First-principles data

With HISS, we obtain for a 2D form of RuAg2Br6 (R-3) (1L) a maximum spin magnetic moment on a single atom of 1.806 Bohr magnetons.

With DFT-HSE06, we obtain for the (100) surface of RuLaNAs (P4/nmm) (thickness t = 6.1 Å) a calculated energy band gap of 0.00 eV.

Calculations on Mn incorporated on the Zn sublattice in stannite copper zinc germanium selenide (on 1 of 4 sublattice sites) with HISS yield a calculated largest energy gap near the Fermi level of 1.429 eV, a calculated E_LUMO − E_HOMO of 1.429 eV, a total magnetic moment per cell of 5 Bohr magnetons and a maximum spin magnetic moment on a single atom of 4.575 Bohr magnetons. Measurements on undoped Cu2ZnGeSe4 (phase not stated) find a band gap of 1.63 eV (direct).

With DFT-r2SCAN, we obtain for CrTa2C3 (P-3m1) an a of 3.131 angstrom and a lattice constant c of 14.85 angstrom.

Calculations on Na2KCsTe2 (P2_1/m) with DFT-PBEsol yield an atomic volume of 36.8 Å³ per atom.

With mBEEF, we obtain for a neutral Cu vacancy in ZrPtCuAl (F-43m) (32-atom cell) a N(E) within ~0.4 eV of E_F of 0.417 states/eV per atom.

Calculations on Ni4WMoSi6 (Pm) with PET-OMat-S (machine-learned potential) yield a B_0 of 180 GPa.

With DFT-HSE06, we obtain for Na incorporated on the Zr sublattice in MAX-phase InZr2N (on 1 of 16 sublattice sites) a N(E) within ~0.4 eV of E_F of 0.291 states/eV per atom.

With DFT-r2SCAN, we obtain for Sn incorporated on the Ge sublattice in Al4Pt3Sr2Ge (P-4m2) (on 1 of 4 sublattice sites) an a of 4.382 angstrom, a lattice constant c of 10.50 angstrom, a ⟨d⟩ from the doped site to its 4 NNs of 2.716 angstrom and a change in average atomic volume of 0.957 %.

Calculations on MoCoNi (P3m1) with vdW-DF-cx yield a N(E) within ~0.2 eV of E_F of 1.159 states/eV per atom, a ⟨v_F⟩ of 2.993 10⁵ m/s, a spin polarization near the Fermi level of -2.87 % and a maximum spin magnetic moment on a single atom of 0.756 Bohr magnetons.

With r2SCAN+D3(BJ), we obtain for a 2D form of Ta3TeI7 (P6_3mc) (2 ML) a calculated energy band gap of 0.19 eV.

With DFT (LDA), we obtain for Se incorporated on the P sublattice (next to 2 Al and 2 B) in Al3GaB2P6 (C2) (on 1 of 18 sublattice sites) (remark: doubtful: it includes the strain energy of another functional's geometry) a substitution energy of 0.52 eV.

Calculations on Nb2CoRuAl (C2/c) with DFT-HSE06 yield a calculated energy band gap of 0.00 eV.

With DFT-r2SCAN, we obtain for the (10-10) surface of ZnCuY (P-62m) (thickness t = 18.3 Å) a N(E) within ~0.2 eV of E_F of 0.815 states/eV per atom.

Calculations on the (110) surface of Ni2Pd3Fe3Mn2 (P4mm) (thickness t = 7.6 Å) with DFT-HSE06 (remark: not the ground state) yield a calculated energy band gap of 0.00 eV.

With DFT-PBEsol, we obtain for the (010) surface of Ga4InAsSb4 (Cm) (thickness t = 4.3 Å) a calculated energy band gap of 1.03 eV.

Calculations on the (110) surface of BaAg2Sb2 (P4/nmm) (9.5 Å film) with MS0 yield an electron work function of 3.98 eV.

With DFT-PBEsol, we obtain for La2NiSb (Pnma) (remark: without LO-TO splitting) a highest optical phonon frequency at Γ of 182 cm^-1.

With DFT-r2SCAN, we obtain for In incorporated on the Ga sublattice in GaRh2Mn (P4/mmm) (on 1 of 8 sublattice sites) a N(E) within ~0.4 eV of E_F of 0.476 states/eV per atom, a spin polarization near the Fermi level of 42.58 %, a total magnetic moment per cell of 35.96 Bohr magnetons and a maximum spin magnetic moment on a single atom of 3.983 Bohr magnetons.

Calculations on GaCoFeHf (F-43m) with r2SCAN+rVV10+SOC yield a N(E) within ~0.4 eV of E_F of 0.286 states/eV per atom.

With DFT-PBEsol, we obtain for a neutral vacant H site (site 1 of 5) in Engel's salt (KMgH9C2O10) (46-atom supercell, elemental reference states) a formation energy of 2.76 eV.

Calculations on the (001) surface of Al12Cr (Im-3) (thickness t = 11.2 Å) with DFT-HSE06 yield a calculated energy band gap of 0.00 eV.

With DFT-HSE06, we obtain for the (110) surface of Ga5CoRh4 (P4/mmm) (thickness t = 4.2 Å) a N(E) within ~0.2 eV of E_F of 0.382 states/eV per atom, a spin polarization near the Fermi level of 0.97 % and a maximum spin magnetic moment on a single atom of 1.787 Bohr magnetons.

With DFT-PBEsol, we obtain for the (110) surface of Al4Mn (I4/m) (thickness t = 8.8 Å) a N(E) within ~0.2 eV of E_F of 0.544 states/eV per atom, a spin polarization near the Fermi level of 4.41 % and a maximum spin magnetic moment on a single atom of 1.926 Bohr magnetons.

Calculations on Mo incorporated on the W sublattice (next to 2 S and 4 Se) in ReW3SSe7 (P1) (on 1 of 6 sublattice sites) with r2SCAN+rVV10 (remark: doubtful: the cells may differ in a second way, such as a distortion that only some of them made, so their differences needn't come from the stated change) yield a N(E) within ~0.4 eV of E_F of 0.168 states/eV per atom.

Calculations on Al incorporated on the Sn sublattice in ordered Sn0.125Si0.875 (P2_1/m) (on 1 of 8 sublattice sites) with DFT-PBEsol yield a N(E) within ~0.4 eV of E_F of 0.142 states/eV per atom.

With MS-PBEl, we obtain for Ge incorporated on the Ga sublattice in GaSiTe4 (I-4) (on 1 of 8 sublattice sites) (remark: doubtful: it includes the strain energy of another functional's geometry) a substitution energy of 0.29 eV.

Calculations on IrTiHf2O8 (Cmm2) with DFT-HSE06 (remark: doubtful: it includes the strain energy of another functional's geometry) yield an enthalpy of formation of -2.73 eV/atom.

With vdW-DF2, we obtain for Al2Ga3B3P8 (P222) a calculated largest energy gap near the Fermi level of 1.073 eV and a calculated E_LUMO − E_HOMO of 1.073 eV.

Calculations on Ga2Sc4CN (P-3m1) with BLYP yield a N(E) within ~0.4 eV of E_F of 0.536 states/eV per atom.

Calculations on Bi2Rh2Y (Pmmn) with DFT-PBEsol yield an atomic volume of 21.9 Å³ per atom.

With DFT-HSE06, we obtain for Ru5Mn3Ta4Hf4 (P-43m) (remark: doubtful: it includes the strain energy of another functional's geometry) a HfTaMn2–HfTaRu2 mixing energy (Fm-3m endmembers as reference) of -105.3 meV/atom.